Q: What does r2SCAN+rVV10 give for AuCN (P6mm) (at 300 K)?
A: The median mean free path of heat-carrying phonons is 28 nm, the median v_g (heat carriers) is 6.9 km s⁻¹ and the median heat-carrier lifetime is 3.4 ps.

Task: estimate the r²SCAN result for AgZn2GaO4 (I-42m) (at 300 K).
Answer: median mean free path of heat-carrying phonons 8.9 nm, median v_g (heat carriers) 1.9 km s⁻¹ and median heat-carrier lifetime 4.1 ps

Q: What does r2SCAN+rVV10 give for cubic As₃In₄Sb (P-43m, no. 215) (T = 300 K)?
A: The median mean free path of heat-carrying phonons is 240 nm, the median v_g (heat carriers) is 2.1 km s⁻¹ and the median heat-carrier lifetime is 120 ps.

Task: estimate the r²SCAN result for monoclinic Mg₂O₅Te (C2/c, no. 15) (T = 600 K).
Answer: median mean free path of heat-carrying phonons 19 nm, median v_g (heat carriers) 3.6 km s⁻¹ and median heat-carrier lifetime 3.8 ps

Q: What does r²SCAN give for clinoenstatite-type GeMgO₃ (T = 300 K)?
A: The median mean free path of heat-carrying phonons is 75 nm, the median v_g (heat carriers) is 3.9 km s⁻¹ and the median heat-carrier lifetime is 16 ps.

Task: estimate the r²SCAN result for hexagonal BLa₃O₉W (P6₃, no. 173) (T = 300 K).
Answer: median mean free path of heat-carrying phonons 6.7 nm, median v_g (heat carriers) 2.4 km s⁻¹ and median heat-carrier lifetime 4.1 ps

Q: What does r²SCAN give for hexagonal LuO₃Sc (P6₃cm, no. 185) (T = 300 K)?
A: The median mean free path of heat-carrying phonons is 68 nm, the median v_g (heat carriers) is 3.0 km s⁻¹ and the median heat-carrier lifetime is 21 ps.

Q: What does r2SCAN+rVV10 give for CuZn2AlTe4 (I-42m) (at 600 K)?
A: The median mean free path of heat-carrying phonons is 100 nm, the median v_g (heat carriers) is 2.1 km s⁻¹ and the median heat-carrier lifetime is 48 ps.

Task: estimate the r²SCAN result for monoclinic MgO₆TeZn₂ (C2/c, no. 15) (T = 300 K).
Answer: median mean free path of heat-carrying phonons 120 nm, median v_g (heat carriers) 3.3 km s⁻¹ and median heat-carrier lifetime 31 ps

Task: estimate the r²SCAN result for orthorhombic Ba₃CaSn₂ (Ibam, no. 72) (T = 300 K).
Answer: median mean free path of heat-carrying phonons 18 nm, median v_g (heat carriers) 1.6 km s⁻¹ and median heat-carrier lifetime 11 ps

Task: estimate the r²SCAN result for orthorhombic AsCdPSi (I2₁2₁2₁, no. 24) (T = 300 K).
Answer: median mean free path of heat-carrying phonons 310 nm, median v_g (heat carriers) 2.5 km s⁻¹ and median heat-carrier lifetime 93 ps

Task: estimate the r²SCAN result for SrAlO(BO3) (Pccn) (at 600 K).
Answer: median mean free path of heat-carrying phonons 1.7 nm, median v_g (heat carriers) 2.2 km s⁻¹ and median heat-carrier lifetime 0.76 ps

Task: estimate the r²SCAN result for AgInW2O8 (P2/c) (at 600 K).
Answer: median mean free path of heat-carrying phonons 3.9 nm, median v_g (heat carriers) 1.8 km s⁻¹ and median heat-carrier lifetime 2.3 ps

Q: What does r²SCAN give for orthorhombic FSY (Pnma, no. 62) (T = 300 K)?
A: The median mean free path of heat-carrying phonons is 20 nm, the median v_g (heat carriers) is 2.6 km s⁻¹ and the median heat-carrier lifetime is 6.8 ps.

Task: estimate the r²SCAN result for half-Heusler NbRuSb (T = 600 K).
Answer: median mean free path of heat-carrying phonons 31 nm, median v_g (heat carriers) 2.8 km s⁻¹ and median heat-carrier lifetime 8.4 ps

Task: estimate the r²SCAN result for rhombohedral AsO₃Sc (R3m, no. 160) (T = 600 K).
Answer: median mean free path of heat-carrying phonons 36 nm, median v_g (heat carriers) 2.9 km s⁻¹ and median heat-carrier lifetime 12 ps

Q: What does r²SCAN give for Ba3Cu3Sc4O12 (I4/mcm) (at 300 K)?
A: The median mean free path of heat-carrying phonons is 23 nm, the median v_g (heat carriers) is 2.6 km s⁻¹ and the median heat-carrier lifetime is 9.7 ps.

Q: What does r²SCAN give for monoclinic Au₂O₁₆S₄Y (C2/m, no. 12) (T = 600 K)?
A: The median mean free path of heat-carrying phonons is 5.8 nm, the median v_g (heat carriers) is 2.3 km s⁻¹ and the median heat-carrier lifetime is 2.5 ps.

Q: What does r²SCAN give for tetragonal CaO₄Ru (I4₁/amd, no. 141) (T = 300 K)?
A: The median mean free path of heat-carrying phonons is 11 nm, the median v_g (heat carriers) is 2.6 km s⁻¹ and the median heat-carrier lifetime is 3.9 ps.

Task: estimate the r2SCAN+rVV10 result for β-INZr (T = 600 K).
Answer: median mean free path of heat-carrying phonons 33 nm, median v_g (heat carriers) 2.6 km s⁻¹ and median heat-carrier lifetime 10 ps

Task: estimate the r2SCAN+rVV10 result for Cs2AgVS4 (Fddd) (at 300 K).
Answer: median mean free path of heat-carrying phonons 4.7 nm, median v_g (heat carriers) 1.4 km s⁻¹ and median heat-carrier lifetime 3.8 ps

Q: What does r²SCAN give for Ga2GeS (I-42d) (at 600 K)?
A: The median mean free path of heat-carrying phonons is 49 nm, the median v_g (heat carriers) is 2.5 km s⁻¹ and the median heat-carrier lifetime is 17 ps.

Task: estimate the r2SCAN+rVV10 result for hexagonal ClPoSb (P6₃mc, no. 186) (T = 300 K).
Answer: median mean free path of heat-carrying phonons 13 nm, median v_g (heat carriers) 1.4 km s⁻¹ and median heat-carrier lifetime 9.2 ps

Q: What does r²SCAN give for triclinic Al₂S₃SeZn (P1, no. 1) (T = 600 K)?
A: The median mean free path of heat-carrying phonons is 69 nm, the median v_g (heat carriers) is 3.1 km s⁻¹ and the median heat-carrier lifetime is 20 ps.